Calculated properties

SiO$_{2}$(101) surface (α-cristobalite) bearing 4.9 OH/nm² as single silanols, reaction O-SiCl3* + NH3 → O-SiCl2(NH2)* + HCl (co-reactant's ligand exchange; following O-H* + SiCl4 → O-SiCl3* + HCl; the grafted Si is bonded to one O of the surface), 1.63 nm² supercell by ωB97M-V//r²SCAN+rVV10 with a CCSD(T) cluster correction (remark: r2SCAN+rVV10 missed its lab check on barriers) -> activation energy (largest minimum-to-saddle rise) 0.66 eV, TS energy vs. separated reactants 0.01 eV